Computed values

[PBEsol+DMFT] NbIrZn (Cmcm, No. 63): theoretical bandgap = 0.00 eV
[DD-RSH-CAM] MgSnF6 (magnesium hexafluorostannate) (P312, No. 149): theoretical bandgap = 12.21 eV
[hybrid DFT (HSE06)] Heusler MnCo2Sn, -3% isotropic strain within the (001) plane: theoretical bandgap = 0.00 eV
[DFT-PBEsol] Ba2AuAs (R3m): theoretical bandgap = 0.64 eV
[N12-SX] akimotoite (magnesium metasilicate), +4.5% uniaxial strain parallel to [0001]: theoretical bandgap = 8.19 eV [measured: unstrained MgSiO3 (enstatite, Pbca): band gap = 8.8 eV (300 K, normal-incidence specular reflectance)]
[DFT (LDA)] SrPdGe3 (Fmm2, No. 42): theoretical bandgap = 0.00 eV [measured: SrPdGe3 (BaNiSn3 type, I4mm): band gap = 0 eV (a metal, no gap)]
[vdW-DF3-opt1] TiSn2S4Se2 (P-3m1, No. 164): theoretical bandgap = 0.23 eV
[N12] CaAgAsO4 (Cmcm, No. 63): theoretical bandgap = 1.74 eV